Formula & Symmetry & System & expt. & Theory & Theoretical band gap [eV] \\
\hline
α-quartz SiO2 & - & - & band gap 9.0 eV (quartz, approximate) & HSE06@PBE & 7.9 \\
HgCuSBr & Pmma & +2% (100) biaxial strain & - & PBE & 0.5 \\